Calculated properties

Compound	Symmetry	System	Functional	Remark	Result
Si2N2O	Cmc21	B on Si's site, charge 0, spin 1/2, about C1 symmetry, nucleus: N with 1 B at 1.70 Å and 2 Si at 1.79 to 1.81 Å, with the most spin	r2SCAN on HSE06 geometries	-	¹⁴N nuclear quadrupole coupling constant 3.22 MHz; local spin population from Voronoi analysis 0.705 electrons
HfO2	Pca21	Nb on Hf's site	r2SCAN meta-GGA	-	Q<sub>Bader</sub>(Nb), q = +1 2.89 e; Q<sub>Bader</sub>(Nb), q = 0 2.52 e; Q<sub>Bader</sub>(Nb), q = -1 2.10 e; Q<sub>Bader</sub>(Nb), q = -4 1.20 e; Q<sub>Bader</sub>(Nb), q = -5 1.04 e
cubic SrTiO3	Pm-3m	Ru on Ti's site, with the pure elements as reservoirs	r2SCAN with HSE06 band edges	not checked against measurements	energy of defect formation with the Fermi level at the gap centre 6.43 eV; energetically most favorable charge state, Fermi level halfway between VBM and CBM 1 e
thermal ALD of IrAl on Al/Ir-terminated IrAl(110) from Ir(Me-amd)(CO)2, then AlCl3, then H2	-	doses: 10 Pa for 2 s then 100 Pa for 10 s then 100 Pa for 10 s, with 5 s purges, Me-amd: N,N'-dimethylacetamidinate	a mean-field microkinetic model on r2SCAN+rVV10//rev-vdW-DF2 (worse than guessing on published processes)	this model missed its lab check; growth from the precursor alone may be false; the precursor already loosens a ligand as it lands; the model has no sink for the precursor's carbon, so any that stays limits growth; no growth of IrAl, with solid C favoured; that may be false, as this functional puts deposition too far uphill; not yet steady	net growth per cycle (GPC) of Al at 100 °C 0.00 atoms/nm²; net growth per cycle (GPC) of Ir at 100 °C 0.027 atoms/nm²
bare Ir(111)	-	C atom (bonded to 3 H and N; one of 10 alike) of intact adsorbed Ta(NMe2)5, coverage 0.98 per nm²	r2SCAN ΔSCF on r2SCAN+rVV10 geometries	its lab check passed, but had no case like this; partly dissociated, with a bond stretched by over 18%; the hole is probably overscreened in this small cell; a charge-transfer final state, so the main line may lie higher	E<sub>B</sub>(C 1s) (E<sub>F</sub> = 0, calibrated to one experimental line) 285.62 eV
SiHMe3 adsorbed on bare bixbyite In2O3(111)	-	coverage 0.56 per nm², reacted: split into SiC3H9 (on O) and H (on O), 1 Si-H bond opened	r2SCAN+rVV10	not checked against measurements; electrons probably enter the slab's conduction band, so it's sensitive to the cell and method; other products may be lower	reactive adsorption energy relative to the gas-phase molecule (negative = exothermic) -3.24 eV
gaseous Mo(C4H6)	-	name: (butadiene)molybdenum	ωB97X-D3(BJ)	a ground state's spin is unsure	Hirshfeld partial charge on molybdenum 0.48 e; Hirshfeld charge on the butadiene ligand -0.49 e; Hirshfeld spin population on the Mo atom 1.94; Hirshfeld spin population on the butadiene ligand 0.06
a-SiO<sub>2</sub> slab with 4.1 surface OH per nm²	-	reaction [C2H2N3]* + MoO2Cl2 → Cl* + [C2H2N3]MoO2Cl at a full inhibitor layer of 1,2,4-triazole (bound by triazole + OH* → C2H2N3* + H2O; 3.4 per nm²), lateral cell area 1.45 nm², under 10 Pa of gas	transition-state theory on r2SCAN+rVV10	not checked against measurements; from a constrained structure, not a true saddle; one patch of a glass that a learned potential made; the slab has a lower form; with estimated vibrations	activation energy of the reaction from the adsorbed state, from the local Arrhenius slope at 400 °C 1.82 eV; log10 of the frequency factor for reaction of the adsorbed molecule in s⁻¹ at 400 °C 13.2; log10(k/s⁻¹) from the adsorbed state at 400 °C -0.4; log10(k<sub>rev</sub>/s⁻¹) at 400 °C 5.6; log10 of the reactive sticking probability at 400 °C -10.7
Ru at the bcc Mo Σ11 (332)[1-10] symmetric tilt boundary	-	replacing Mo at the most open boundary site, coverage of one solute atom per 0.93 nm²	r2SCAN meta-GGA	this method missed its lab check	solute segregation energy, referenced to a substitutional site in bulk Mo (negative values favour segregation) -0.44 eV
ScPdSn	P-62c	r2SCAN structure	PBEsol + Boltzmann transport with a constant mean free path	the same calculation in r2SCAN missed its lab check; a component's sign depends on the scattering that is assumed; so anisotropic that a polycrystal's value can lie far from the mean	ordinary R<sub>H</sub> (B ∥ a, B → 0, 295 K) 3.93 ×10⁻¹⁰ m³/C; low-field ordinary R<sub>H</sub> (295 K, H ∥ c) 3.39 ×10⁻¹⁰ m³/C; direction-averaged ordinary low-field Hall coefficient R<sub>H</sub> at 295 K (negative for electrons) 3.75 ×10⁻¹⁰ m³/C
amorphous mixed oxide of indium, gallium and zinc in the atomic proportions 2:2:1	-	Ga atom (bonded to 3 O; to 4 O without the defect; 3.10 Å from the defect) at interstitial H (charge -1; as a hydroxyl; nearest metals Zn at 2.5 Å, In at 2.7 Å, Zn at 2.7 Å, In at 3.0 Å and Ga at 3.1 Å)	r2SCAN meta-GGA	not checked against measurements; a learned potential made the glass; metals trap two of the electrons, and in HSE06 such forms are almost never as stable as charge +1; without the cell's charged background, about 0.2 eV higher per unit of positive charge; with the core hole its sign may differ	initial-state Ga 1s core-level binding energy shift relative to the Ga average in the defect-free film 0.10 eV; initial-state contribution to the Ga 1s binding energy shift, referenced to the same atom with no defect present 0.23 eV
a-GaZnO (Ga:Zn = 1:5)	-	O atom (bonded to 1 Ga and 3 Zn; 2.83 Å from the defect) at interstitial H (charge -1; as H on metal; nearest metals Zn at 1.7 Å, Zn at 1.8 Å, Zn at 2.6 Å, Zn at 3.3 Å and Zn at 3.3 Å)	r2SCAN meta-GGA	such values missed their lab check; a learned potential made the glass; usually not the lowest form at this charge	C_Q(¹⁷O) 2.91 MHz; η (EFG) 0.86
tetragonal (P42/nmc) ZrO2 with Y on 3.12% of the cation sites and V on 3.12% of the cation sites	-	stress-free, one quasi-random Zr30YVO64 cell	HSE06 hybrid DFT	not checked against measurements	tr(ε<sub>∞</sub>)/3 4.74
gas-phase reaction InH2(NEt2) → InH + HNEt2	-	-	transition-state theory on ωB97M-V//PBE0-D3(BJ)	not checked against measurements	decadic logarithm of k∞ in s⁻¹ at a temperature of 200 °C -9.4; decadic logarithm of k∞ in s⁻¹ at a temperature of 300 °C -5.4; decadic logarithm of k∞ in s⁻¹ at a temperature of 400 °C -2.7
a-InGaO (In:Ga = 3:1)	-	O atom (bonded to 1 In and 2 Ga; 2.27 Å from the defect) at interstitial H (charge -1; as H on metal; nearest metals Ga at 1.7 Å, In at 1.7 Å, Ga at 2.6 Å, In at 2.9 Å and In at 3.4 Å)	r2SCAN meta-GGA	such values missed their lab check; a learned potential made the glass; usually not the lowest form at this charge; includes a lasting rearrangement of the glass	C_Q(¹⁷O) 4.35 MHz; η (EFG) 0.74
a 2-atom Ru cluster on monolayer MoS2	-	lowest form found, unreacted with the surface	HSE06+D3(BJ)//r2SCAN+rVV10	the same calculation in r2SCAN+rVV10 missed its lab check; a much lower form may have been missed; rests on an intact structure that is metastable against reacting with the surface	energy gain per atom on clustering of isolated adatoms (positive if clustering is favorable) 0.27 eV; adatom detachment energy (one atom, final state an isolated adatom) 0.53 eV; cluster binding energy per atom with respect to atoms in vacuum (> 0 if bound) 2.97 eV